Calculations on Ba4P2O (Cmce) (+0.5% biaxial strain in the (001) plane) with r²SCAN yield a lowest optical phonon frequency at Γ (imaginary shown as negative) of -26.82 cm-1.

With HSE, we obtain for BaLa (P-6m2) a lowest optical phonon frequency at Γ (imaginary shown as negative) of 34.46 cm-1.

Calculations on In3Al4P4As3 (R3m) (at 1 GPa) with HSE yield a lowest optical phonon frequency at Γ (imaginary shown as negative) of 34.83 cm-1.

With GGA-PBEsol, we obtain for ordered In0.2Al0.8Sb0.8P0.2 (Cm) a lowest optical phonon frequency at Γ (imaginary shown as negative) of 40.14 cm-1.

With r²SCAN, we obtain for VMnAl2 (F-43m) a lowest optical phonon frequency at Γ (imaginary shown as negative) of 214.9 cm-1.

With GGA-PBEsol, we obtain for tetragonal BaO2 (I4/mmm) a lowest optical phonon frequency at Γ (imaginary shown as negative) of 161.3 cm-1, a relative permittivity εr (electronic contribution, averaged over directions) of 3.674 and a static refractive index n(0) averaged over directions of 1.917. Experimentally, it has a refractive index of 1.85 (at 589 nm, greatest principal value).

With r²SCAN, we obtain for Ti4RhCu3 (P4mm) a lowest optical phonon frequency at Γ (imaginary shown as negative) of 61.02 cm-1.

With HSE, we obtain for ordered Mg0.5Cd0.25Hg0.25Te (P3m1) a lowest optical phonon frequency at Γ (imaginary shown as negative) of 23.32 cm-1.

With MACE-MPA-0 (machine-learned potential), we obtain for GeSi10C (P3m1) ((0001)-plane biaxial strain: -3%, cell clamped out of plane) a lowest optical phonon frequency at Γ (imaginary shown as negative) of 56.04 cm-1.

With SOGGA, we obtain for Ga3AlSb4 (Amm2) a lowest optical phonon frequency at Γ (imaginary shown as negative) of 37.31 cm-1.

With r²SCAN, we obtain for TaWMoN3 (R3) a lowest optical phonon frequency at Γ (imaginary shown as negative) of 151.2 cm-1.

Calculations on N2SeS2O2 (C2/c) (under an applied pressure of 0.5 GPa) with PET-OMat-S+D3(BJ) (machine-learned potential) yield a lowest optical phonon frequency at Γ (imaginary shown as negative) of 47.85 cm-1.

With GGA-PBEsol, we obtain for GdVO4 (P2/c) (fixed GdTaO4 cell) a lowest optical phonon frequency at Γ (imaginary shown as negative) of -116.4 cm-1.

With MACE-MPA-0 (machine-learned potential), we obtain for Ti3In5 (Pmmm) a lowest optical phonon frequency at Γ (imaginary shown as negative) of 68.95 cm-1.

With HSE, we obtain for V4C3 (C2/m) a lowest optical phonon frequency at Γ (imaginary shown as negative) of 224.9 cm-1.

Calculations on ordered Hf0.75Zr0.25GeSb (I4mm) (under an applied pressure of 4 GPa) with r²SCAN yield a lowest optical phonon frequency at Γ (imaginary shown as negative) of 92.80 cm-1.

Calculations on Lu4NO3 (Pm-3m) with HSE yield a lowest optical phonon frequency at Γ (imaginary shown as negative) of 118.4 cm-1.

With PET-OMAD-S (machine-learned potential), we obtain for B2PSb (R3m) a lowest optical phonon frequency at Γ (imaginary shown as negative) of 79.23 cm-1.

Calculations on MoN (P63/mmc) (uniaxial [0001] strain of +1%) with vdW-DF3-opt1 yield a lowest optical phonon frequency at Γ (imaginary shown as negative) of 111.4 cm-1.

Calculations on FeB-type MnB (biaxially strained by +2% in the (100) plane) with GGA-PBEsol yield a lowest optical phonon frequency at Γ (imaginary shown as negative) of 236.3 cm-1.

Calculations on ScZrGa (I4mm) (fixed ScZrAl cell) with PET-OMat-S (machine-learned potential) yield a lowest optical phonon frequency at Γ (imaginary shown as negative) of 132.4 cm-1.

Calculations on HfZr2C3 (P3m1) (biaxially strained by -0.8% in the (0001) plane) with GGA-PBEsol yield a lowest optical phonon frequency at Γ (imaginary shown as negative) of 64.73 cm-1.

Calculations on LaFBr2 (P63/mmc) (+1.5% strain along the [11-20] axis, no transverse cell relaxation) with HSE06+D3 yield a lowest optical phonon frequency at Γ (imaginary shown as negative) of 11.02 cm-1.

Calculations on VRhSb (F-43m) (at 2.5 GPa) with r²SCAN yield a lowest optical phonon frequency at Γ (imaginary shown as negative) of 206.4 cm-1.

With r²SCAN, we obtain for Sc2ZnGeO6 (R3) a lowest optical phonon frequency at Γ (imaginary shown as negative) of 105.0 cm-1.

With SevenNet-l3i5 (machine-learned potential), we obtain for BaAgPSe3 (P21/m) a lowest optical phonon frequency at Γ (imaginary shown as negative) of -179.0 cm-1.

With r²SCAN, we obtain for Sc2Co3Ga (R-3m) (+1% strain along the [1-100] axis, no transverse cell relaxation) a lowest optical phonon frequency at Γ (imaginary shown as negative) of 82.26 cm-1.

Calculations on Si2CGe (P63mc) with LDA yield a lowest optical phonon frequency at Γ (imaginary shown as negative) of 71.46 cm-1.

Calculations on CrB-type TaB ([100]–[010] shear strain: +4.5%) with GGA-PBEsol yield a lowest optical phonon frequency at Γ (imaginary shown as negative) of 167.5 cm-1.

With Stillinger-Weber (force field), we obtain for ordered HgS0.125Se0.875 (P3m1) a lowest optical phonon frequency at Γ (imaginary shown as negative) of 17.00 cm-1.

Calculations on YRu (P63/mmc) with GGA-PBEsol yield a lowest optical phonon frequency at Γ (imaginary shown as negative) of 86.58 cm-1, a 300 K lattice-scattering resistivity in the basal plane of 53.20 μΩ cm, a phonon-limited resistivity along the c axis at 300 K of 2.789 μΩ cm, an electron-phonon coupling strength λ of 0.368 and a mean free path of electrons at 300 K of 15.43 nm.

With LDA, we obtain for WO2 (Fm-3m) a lowest optical phonon frequency at Γ (imaginary shown as negative) of 116.7 cm-1.